DFT results

We ran r²SCAN on Hf5ZrGa2N2 in Amm2 (on the lattice of ZrV5Ga2N2) and found that its computed band gap is 0.00 eV.
When ZrPd2 in Fddd, no. 70 is calculated with r2SCAN+rVV10, the computed band gap is 0.00 eV.
When K2Na2TiTe4 in C222, no. 21 (-2% biaxial strain in the (100) plane) is calculated with HSE06, the computed band gap is 2.10 eV.
We ran HSE06@PBE on RbNaS in P4/nmm (-0.5% uniaxial strain along [001]) and found that its computed band gap is 3.47 eV.